Simulation summary

We ran DFT-PBEsol on Co7Pt [Immm] and found that its N(E) within ~0.4 eV of E_F is 1.152 states/eV per atom, its spin polarisation of the electronic states near the Fermi level is -60.20 % and its maximum local spin moment is 1.794 Bohr magnetons.